Computed values

Formula  Case  Method  Remark  net magnetic moment (spin only) in charge state -2 [Bohr magnetons]  Minimum Ga–Ga distance across the vacancy (q = -2) [Å]  Peak single-atom spin from Hirshfeld population analysis, on Ga, in the -2 charge state [Bohr magnetons]
an As vacancy near the interface of HfO2 on GaAs(110)  3.1 Å into the GaAs from interface 1, the upper (110) face of GaAs against HfO2, at a site bonded to 4 Ga  HSE06  one site in one model; the defect moves or rebonds away from this site  1  2.88  0.20